Simulation summary

intermetallic Ti$_3$Ta$_2$Mo$_3$ (Immm) | DFT-r2SCAN | main component V$_{zz}$ of the EFG tensor at Ta 6.74 ×10²¹ V/m² | asymmetry parameter of the electric field gradient at Ta 0.01 | modulus of the tantalum nuclear quadrupole coupling e²Qq/h 516 MHz | highest Ta NQR frequency 111 MHz
intermetallic Ba$_3$Cu$_2$Ga$_3$ (C2/m) | DFT-r2SCAN | L* value 81 | a* value -5 | color parameter b* 12 | C* value in CIELAB color space 13
SrAl2Se4 (Cccm) | r2SCAN+rVV10 | Pugh's ductility index (B/G) 1.60 | v$_l$ 4.06 km/s | transverse sound velocity 2.37 km/s | mean sound speed 2.63 km/s | θ$_D$ 262 K | glass limit of κ$_{lat}$ 0.55 W m⁻¹ K⁻¹
intermetallic Sc$_4$FeCu$_3$ (P4/mmm) | DFT-r2SCAN | average volume per atom 16.8 Å^3/atom
Ac$_2$PH$_2$Br (P$\bar{3}$m1) | DFT-r2SCAN | calculated SOC-corrected minimum direct gap 1.95 eV
ZrTaAlC (P-6m2) | DFT-r2SCAN | nearest-neighbour bond length d(Ta–C) 2.19 Å | nearest-neighbour bond length d(Zr–C) 2.28 Å | nearest-neighbour bond length d(Ta–Al) 2.86 Å | nearest-neighbour bond length d(Zr–Al) 3.01 Å
intermetallic Sr$_2$GaAl$_3$ (Pmm2) | DFT-r2SCAN | Ga 4s orbital occupancy per atom 1.2 | centroid of the occupied Ga 4s PDOS (E$_F$ = 0) -6.44 eV | Ga 4p orbital occupancy per atom 2.7 | centroid of the occupied Ga 4p PDOS (E$_F$ = 0) -1.85 eV | Al 3p orbital occupancy per atom 2.6 | centroid of the occupied Al 3p PDOS (E$_F$ = 0) -1.84 eV
GeBr$_2$ (P2$_1$/c) | r2SCAN+rVV10 | average volume of germanium atoms by Bader partitioning 20.3 Å^3 | average volume of bromine atoms by Bader partitioning 34.5 Å^3
intermetallic Y$_2$HfCo$_9$ (R$\bar{3}$m) | DFT-r2SCAN | product of resistivity and electron mean free path along the least favourable axis 16.4 ×10⁻¹⁶ Ω m² | spin polarization P of the electric current 56 %
CaCoF$_6$ (calcium cobalt fluoride) (R$\bar{3}$) | r2SCAN+U | main component V$_{zz}$ of the EFG tensor at Ca -0.21 ×10²¹ V/m² | asymmetry parameter of the electric field gradient at Ca 0.00 | modulus of the calcium nuclear quadrupole coupling e²Qq/h 0.205 MHz | highest Ca NQR frequency 0.044 MHz | main component V$_{zz}$ of the EFG tensor at Co 14.4 ×10²¹ V/m² | asymmetry parameter of the electric field gradient at Co 0.00
intermetallic SrScZn$_2$ (P4/mmm) | DFT-r2SCAN | main component V$_{zz}$ of the EFG tensor at Sr -5.73 ×10²¹ V/m² | asymmetry parameter of the electric field gradient at Sr 0.00 | modulus of the strontium nuclear quadrupole coupling e²Qq/h 42.3 MHz | highest Sr NQR frequency 7.04 MHz | main component V$_{zz}$ of the EFG tensor at Sc 3.17 ×10²¹ V/m² | asymmetry parameter of the electric field gradient at Sc 0.00
PdY$_4$PSe$_2$ (P2/m) | DFT-r2SCAN | average volume of yttrium atoms by Bader partitioning 15.8 Å^3 | average volume of palladium atoms by Bader partitioning 32.5 Å^3 | average volume of phosphorus atoms by Bader partitioning 31.1 Å^3 | average volume of selenium atoms by Bader partitioning 32.2 Å^3
Re$_3$HS$_4$ (C2/m) | DFT-r2SCAN | calculated band-gap energy 1.38 eV
UFeAs (C2/m) | DFT-r2SCAN | nearest-neighbour bond length d(U–Fe) 2.06 Å | nearest-neighbour bond length d(Fe–As) 2.42 Å | nearest-neighbour bond length d(U–As) 2.86 Å
C$_{26}$H$_{20}$N$_4$O$_{18}$Tb$_2$ (P$\bar{1}$) | r2SCAN+rVV10 | nearest-neighbour bond length d(H–O) 0.98 Å | nearest-neighbour bond length d(H–C) 1.08 Å | nearest-neighbour bond length d(C–O) 1.25 Å | nearest-neighbour bond length d(N–O) 1.31 Å | minimum C–C interatomic distance 1.38 Å | nearest-neighbour bond length d(Tb–O) 2.29 Å
intermetallic SrNiIn$_5$ (P4/mmm) | DFT-r2SCAN | E$_{form}$ -0.30 eV atom⁻¹